Computed values

We ran HSE06 on r2SCAN geometries on an In atom (neighbours O at 2.06, 2.07, 2.08 and 2.10 Å; nearest metal Zn at 3.01 Å; 3.78 Å from the defect) at an O vacancy holding one H (charge 0; as H on metal; the missing O was bonded to 1 Ga and 3 Zn; nearest metals Ga at 1.6 Å, Zn at 1.8 Å, Zn at 2.2 Å, Zn at 3.7 Å and Zn at 3.8 Å) in a-InGaZnO4 (low density, 4.75 g/cc) (remark: a learned potential made the glass; this form is never the stable one in HSE06) and found that its s-projected atomic spin population (PAW sphere) is 0.005 electrons, its p-projected spin density integrated over the atomic PAW sphere is 0.003 electrons and its d-projected spin population within the atomic PAW sphere is 0.000 electrons.